First-principles data

crystal  functional  remark  thermochemical threshold at 0 K [eV]
gas-phase dissociative ionization e⁻ + GaMe(vinyl) → GaMe⁺ + C2H3 + 2 e⁻  r²SCAN-D4//ωB97X-D3(BJ)  not checked against measurements  9.48